DFT results

Y₆CP₂S₃ (C2/m, monoclinic), strained +3% in shear between [100] and [010]
functional: MACE-MPA-0 (machine-learned potential)
energy relative to the unstrained cell: 2.940 meV/atom
shear stress: 1.485 GPa

ZrSnSe4, sheet, +1% biaxial strain in its plane
functional: PET-MAD-S 1.6 (machine-learned potential)
energy relative to the unstrained cell: 1.994 meV/atom
mean in-plane stress, positive in tension: 0.736 N/m